Computed values

(3-aminopropyl)triethoxysilane adsorbed on bare Co(0001), coverage 0.68 per nm², intact / r2SCAN+rVV10 (remark: at best metastable, as a reacted form is lower in r2SCAN+rVV10) / minimum O-Co distance between adsorbate O and surface Co: 2.25 Å / minimum N-Co distance between adsorbate N and surface Co: 2.12 Å / maximum adsorption-induced C–O bond length change: 0.024 Å / maximum adsorption-induced Si–O bond length change: 0.015 Å / maximum adsorption-induced C–N bond length change: 0.012 Å